Computed values

Within DFT (r2SCAN), intermetallic Fe4Co2PtNi (P4/mmm, No. 123) is found to have a density of states within about 0.4 eV of the Fermi energy of 0.796 states/eV per atom, a spin polarisation near the Fermi level of -67.24 % and a maximum site-projected spin moment of 2.918 Bohr magnetons. Within hybrid DFT (HSE06), the strontium manganese copper arsenide Sr2MnCu3As4 (P-4m2, No. 115) (remark: not the ground state) is found to have an enthalpy of formation of -0.69 eV atom⁻¹. Within TM, the (110) facet of intermetallic ScAuAg (I4mm, No. 107) (thickness t = 12.4 Å) (remark: doubtful: it includes the strain energy of another functional's geometry) is found to have a surface energy per unit area of 1.44 J/m². Within DFT (PBEsol), the (11-20) facet of calcium zinc silicide CaZnSi (P63/mmc, No. 194) (thickness t = 4.2 Å) is found to have a density of states within about 0.2 eV of the Fermi energy of 0.223 states/eV per atom. Within DFT-LDA, a neutral Zr vacancy (site 1 of 2) in Zr6C5O (C2/m) (36-atom cell) is found to have a density of states within about 0.4 eV of the Fermi energy of 0.229 states/eV per atom. Within DFT (r2SCAN), CoPd4Al5 (P4/mmm) is found to have a softest optical mode frequency at q = 0 (negative if unstable) of 68.10 cm⁻¹. Within r2SCAN+D3(BJ), Hf3TaS2Te6 (P2/m) is found to have a cell volume per atom of 28.0 Å^3/atom. Re_V in high-pressure delta-vanadium pentoxide (1 out of 8) was studied in SCAN+rVV10 (remark: doubtful: it includes the strain energy of another functional's geometry), where its substitutional energy equals 3.35 eV. Y2Mn2ReNiSi4 (I-4, No. 82) was studied in hybrid DFT (HSE06), where its cell volume per atom equals 16.7 Å^3/atom. Within DFT (r2SCAN), the (001) facet of aluminum sulfide Al5S8 (F-43m, No. 216) (thickness t = 9.8 Å) is found to have a density of states within about 0.2 eV of the Fermi energy of 0.265 states/eV per atom. Within PBEsol+DMFT, the (110) facet of intermetallic VIrAl2 (Fm-3m, No. 225) (thickness t = 6.4 Å) is found to have a maximum long-time d-shell magnetic moment in the paramagnetic phase of 2.981 Bohr magnetons and a largest unscreened (instantaneous) d-shell local moment of 3.257 Bohr magnetons. V_Ge (q = 0) in hafnium germanide Hf3Ge (P1, No. 1) (supercell size: 32 atoms, chemical potential limit: Ge-rich) was studied in DFT (r2SCAN), where its energy of formation equals 3.97 eV. Bi_Zr (13-fold site) in zirconium zinc nitride Zr6ZnN (P-1, No. 2) (1 out of 18) was studied in DFT (r2SCAN), where its substitutional energy equals 0.12 eV. Within BEEF-vdW, intermetallic LaCu2Zn10 (P-1, No. 2) is found to have a density of states within about 0.4 eV of the Fermi energy of 0.345 states/eV per atom. A (11-20)-oriented film of intermetallic Pt2NiAg (approx. thickness 8 Å, Au instead of the outermost Ag) was studied in HSE12, where its density of states within about 0.2 eV of the Fermi energy equals 0.209 states/eV per atom, its spin polarisation near the Fermi level equals -23.56 % and its maximum site-projected spin moment equals 1.541 Bohr magnetons. Within vdW-DF-cx, MgVO3 (Cmcm) is found to have a theoretical widest gap in the density of states around EF of 2.388 eV and a theoretical E_LUMO − E_HOMO of 0.915 eV. Zn_Al (next to 4 Rh and 4 Ru) in intermetallic RuRhCoAl3 (P4mm, No. 99) (1 out of 12) was studied in DFT (r2SCAN), where its density of states within about 0.4 eV of the Fermi energy equals 0.414 states/eV per atom. The (101) facet of scandium oxide Sc2O (I41/amd, No. 141) (thickness t = 11.9 Å) was studied in DFT (r2SCAN), where its nearest-neighbor distance averaged over all atoms equals 2.161 Å, its height difference between the highest and lowest nuclei in the film equals 10.76 Å and its shortest nearest-neighbor distance equals 2.057 Å. Within BLYP, intermetallic VW5Mo6 (Immm, No. 71) is found to have a density of states within about 0.4 eV of the Fermi energy of 0.545 states/eV per atom. Within r2SCAN+SOC, In_Se (q = 0) (3-fold site) in iridium indium selenide Ir4InSe8 (I-4m2, No. 119) (26 atoms/cell) is found to have a density of states within about 0.4 eV of the Fermi energy of 0.228 states/eV per atom. B_i (q = 0) in magnesium copper germanide Mg2Cu3Ge (R-3m, No. 166) (pure-element reservoirs, 24-atom supercell) was studied in DFT (r2SCAN), where its energy of formation equals 2.62 eV. Within DFT (r2SCAN), F_O (site 2 of 3) in sodium neptunium oxide Na3NpO4 (Fmmm, No. 69) (1 out of 16) is found to have a theoretical widest gap in the density of states around EF of 0.372 eV and a theoretical E_LUMO − E_HOMO of 0.000 eV. ordered In0.5Al0.5N (Pna21, No. 33) was studied in DFT (r2SCAN), where its theoretical smallest direct gap equals 2.070 eV. Experimentally, In0.5Al0.5N (alloy, wurtzite, P63mc) has an optical gap of 2.56 eV (film, sputtered on sapphire, degenerate n-type 10^20-10^21 cm-3, Burstein-Moss shifted). Within vdW-DF3-opt1, S substituting for Te (next to 3 Sb) in BiSb3Te3 (C2/m) (1 in 18) is found to have a substitutional energy of -0.15 eV. Within hybrid DFT (HSE06), the magnesium lead manganese oxide Mg2PbMnO6 (R3, No. 146) is found to have a theoretical VBM–CBM gap of 2.74 eV. Within DFT (r2SCAN), the (110) facet of barium titanium selenide Ba2Ti3Se8 (C2/m, No. 12) (thickness t = 13.2 Å) is found to have a conduction band minimum below the vacuum level of 3.69 eV. The (10-11) facet of zirconium carbide Zr5C4 (R-3m, No. 166) (thickness t = 8.6 Å) was studied in DFT (r2SCAN), where its work function Φ equals 3.26 eV. The (010) surface of Cd3Se2Te (Imm2) (13.2 Å film) was studied in hybrid DFT (HSE06), where its theoretical smallest direct gap equals 1.761 eV. Within TASK, the rubidium lithium copper arsenide RbLiCuAs (P21/m, No. 11) is found to have a theoretical VBM–CBM gap of 1.05 eV. Ni_Pd (4-fold site) in intermetallic La2Pd3IrSn4 (C222, No. 21) (1 out of 9) was studied in SevenNet-0 (machine-learned potential), where its substitutional energy equals 0.40 eV. Within DFT (r2SCAN), ordered Mg2.5Zn0.5Ga2 (P4/mmm, No. 123) is found to have a density of states within about 0.2 eV of the Fermi energy of 0.311 states/eV per atom. Within HLE16, the (110) facet of magnesium zinc oxide Mg5ZnO6 (P-4m2, No. 115) (thickness t = 11.9 Å) is found to have an ionization energy of 6.38 eV.